DFT results

Tb2MgS4 (Fd-3m) / r²SCAN (remark: 4f moments left out) / magnetic moment 0.00 Bohr magnetons per atom
FNW (P2₁/c, no. 14) / r²SCAN+rVV10 / magnetic moment 0.00 Bohr magnetons per atom
F₈SbV (C2/m, no. 12) / r²SCAN+rVV10 / magnetic moment 0.00 Bohr magnetons per atom
BaCuO₃Y (P2/c, no. 13) / r²SCAN / magnetic moment 0.00 Bohr magnetons per atom
NbSn (P2₁3, no. 198) / r²SCAN / magnetic moment 0.00 Bohr magnetons per atom
Al₂S₅Te (P1, no. 1) / r²SCAN+rVV10 / magnetic moment 0.00 Bohr magnetons per atom
Na₄O₅W (P-1, no. 2) / r²SCAN / magnetic moment 0.00 Bohr magnetons per atom
GaMoO₆Y (P-31c, no. 163) / r²SCAN / magnetic moment 0.00 Bohr magnetons per atom
Fe₄GeTi₃ (Im-3m, no. 229) / r²SCAN / magnetic moment 0.00 Bohr magnetons per atom
In₅Mn₇Ta₈ (P-4m2, no. 115) / r²SCAN / magnetic moment 0.00 Bohr magnetons per atom
tetragonal NaTaO3 (P4/mbm) / r²SCAN / magnetic moment 0.00 Bohr magnetons per atom
Sc2Se3 (R-3c) / r²SCAN / magnetic moment 0.00 Bohr magnetons per atom